DFT results

Q: What does a mean-field microkinetic model on r2SCAN+rVV10//rev-vdW-DF2 (worse than guessing on published processes) give for thermal ALD of CoSi2 on Si-terminated CoSi2(111) from Co(CH2CHCH2)(CO)3, then SiH2I2 (doses: 10 Pa for 2 s then 100 Pa for 10 s, with 5 s purges) (remark: this model missed its lab check; growth from the precursor alone may be false; the model has no sink for the precursor's carbon, so any that stays limits growth; unlimited, CVD-like growth from an endless supply of gas, off the film's composition, with solid C favoured)?
A: The net growth per cycle of cobalt at a deposition temperature of 400 °C is 6.6 atoms/nm² and the net growth per cycle of silicon at a deposition temperature of 400 °C is 0.82 atoms/nm².